Computed values

compound	symmetry	case	experimental value	method	remark	result
cubic Ti₂Ni	Fd3̄m, #227	In dopant on a Ti site (6-fold site), site fraction 1/16	-	DFT (PBEsol)	-	ΔE_sub 0.56 eV
Ta5Mo2	-	(0001) film, about 13 Å thick ({111} on the underlying cubic axes)	-	DFT (LDA)	-	near-Fermi-level density of states (DOS, window half-width ≈ 0.2 eV) 1.131 states/eV per atom
Mo4Se2STe5	Cm	-	-	DFT (LDA)	-	atomic volume 22.1 A^3/atom
hexagonal Pt₂B	P6₃/mmc, #194	-	-	DFT (PBEsol)	-	near-Fermi-level density of states (DOS, window half-width ≈ 0.4 eV) 0.510 states/eV per atom
hexagonal TaW₃Se₈	P6̄m2, #187	Sb dopant on a W site (site 2 of 2), site fraction 1/9	-	rev-vdW-DF2	-	lattice parameter a 3.396 Å; unit-cell parameter c 25.89 Å; mean dopant-site bond length (CN = 6) 2.762 Å; relative change in volume per atom 2.773 %
BaMnAs2O8	C2/m	-	-	PET-OMat-S (machine-learned potential)	not the ground state	atomic volume 14.8 A^3/atom
hcp Ni(101̄1)	-	thickness t = 3.7 Å	bulk Ni (Fm-3m): band gap = 0 eV (a metal, no gap)	PBEsol+DMFT	-	computed energy band gap 0.00 eV
monoclinic CsK₅H₄F₂	C2/m, #12	-	-	hybrid DFT (HSE06)	-	incompressibility 18 GPa
rhombohedral BaSrPBr	R3m, #160	-	-	DFT (PBEsol)	doubtful	ε_s 13.6
hexagonal La2O3	P-3m1	(10-11) surface, 11.8 Å film	La2O3 (P-3m1): electron affinity = 1.9 eV	hybrid DFT (HSE06)	-	electron affinity (EA) 0.94 eV
monoclinic Hf₃PtS₄Te₄	P2/m, #10	2D slab, layer count 1	-	HSE06+D3(BJ)	-	near-Fermi-level density of states (DOS, window half-width ≈ 0.2 eV) 0.211 states/eV per atom
orthorhombic Ba₅Bi₃O	Fmmm, #69	neutral Bi-site vacancy (site 2 of 3), simulation box of 36 atoms	-	hybrid DFT (HSE06)	doubtful: a missing or small moment may come from starting with too little spin, or none	computed energy gap between occupied and unoccupied states 0.000 eV
tetragonal Nb₃Hg₂	I4/mmm, #139	-	-	hybrid DFT (HSE06)	-	atomic volume 19.1 A^3/atom
hexagonal BaSrMg₁₂Zn₈	P6̄m2, #187	-	-	PET-OMAD-S (machine-learned potential)	-	incompressibility 40 GPa
thortveitite-type Sc2Ge2O7	C2/m	(110) surface, 5.1 Å film	-	r2SCAN+D3(BJ)-ATM	-	electron affinity (EA) 2.96 eV
Ca2Mg25Sc18Ru9	Pm	far pair	-	DFT (PBEsol)	-	near-Fermi-level density of states (DOS, window half-width ≈ 0.4 eV) 0.478 states/eV per atom; pair interaction energy (negative = attractive) 0.198 eV